Computed values

Within PBEsol + harmonic transition-state theory on rescaled r²SCAN geometries and vibrations, F migration by the interstitial mechanism in WN (Pm-3m) (at rest F takes a site of N and pushes that atom out, under 1 bar each of HF and H2, as if the solution stayed dilute and no compound formed) (remark: not checked against measurements; the lowest interstitial has a host atom off its site, which may take a high barrier to reach; in the undisturbed crystal it would dissolve less, bind to vacancies much more strongly and perhaps move faster; a lower path may have been missed; reaching this path from the most stable site may cost more) is found to have a log10 permeability in atoms/(m·s) at 100 °C of -69.5, a log10 permeability in atoms/(m·s) at 400 °C of -30.7 and a log10 permeability in atoms/(m·s) at 800 °C of -12.7.

A Mg-for-Zn substitution adjacent to a Zn-on-Ga antisite defect in IGZO (P2/m) (Ga and Zn ordered in rows, charge 0, spin 1/2, about C1 symmetry, nucleus: O with 1 Ga at 1.94 Å, 1 Mg at 2.04 Å and 1 Zn at 2.08 Å, with the most spin) was studied in PBEsol on HSE06 geometries, where its ¹⁷O isotropic hyperfine coupling constant equals -17.9 MHz, its anisotropic ¹⁷O hyperfine coupling constant b (A∥ = a + 2b) equals -61.0 MHz, its electric quadrupole interaction constant eQV_zz/h of O-17 equals -4.84 MHz and its N↑ − N↓ in the atom's Voronoi cell equals 0.407 electrons.

gaseous WMeF5 was studied in PBE0-D3(BJ), where its R(W-C), central atom-ligand equals 2.106 Å, its shortest W–F bond distance between the central atom and a ligand equals 1.838 Å, its longest tungsten-fluorine distance from centre to ligand equals 1.850 Å, its central W atomic charge from intrinsic atomic orbitals equals 2.35 e and its QTAIM charge on the central W equals 3.28 e.

the gas-phase dissociative ionization e⁻ + BMe2(OiPr) → BMe(OiPr)⁺ + CH3 + 2 e⁻ was studied in ωB97M-V//ωB97X-D3(BJ) (remark: not checked against measurements), where its minimum energy thermochemically required for the reaction at 0 K equals 9.72 eV.